formula; system; method; result
co-substituted orthorhombic HfO2 (space group Pbcn, No. 60) with 12.5% La occupancy of the cation sites and 6.25% F occupancy of the anion sites; 0 GPa, Hf28La4O60F4 quasirandom supercell, single configuration; r2SCAN+rVV10; "ECN of La 6.5; mean bond length around La 2.396 Å; ECN of Hf 5.8; mean bond length around Hf 2.086 Å; ECN of O 2.8; mean bond length around O 2.094 Å"
lanthanum–gadolinium co-doped tetragonal ZrO2 (P42/nmc), on 6.25% and 6.25% of cation sites respectively, with 3.12% of O sites vacant as compensation; 0 GPa, Zr28La2Gd2O62 quasirandom supercell, single configuration; r2SCAN+rVV10; "ECN of La 7.8; mean bond length around La 2.438 Å; ECN of Zr 6.8; mean bond length around Zr 2.158 Å; ECN of Gd 7.5; mean bond length around Gd 2.359 Å"